Calculated properties

reaction Ru(cymene)(chd)* + O* → Ru(cyclo[CH2CHCHCHCHCH])(cymene)* + OH* on Ru(10-11), chd: 1,3-cyclohexadiene, cymene: p-cymene by rev-vdW-DF2 (remark: this method puts whole depositions too far uphill) -> reaction energy E_rxn, non-interacting separate adsorbates -2.92 eV
CH3NCH(ads) → CH3NC(ads) + H(ads) on the Mo(111) surface by rev-vdW-DF2 (remark: not checked against measurements) -> reaction energy E_rxn, non-interacting separate adsorbates -0.39 eV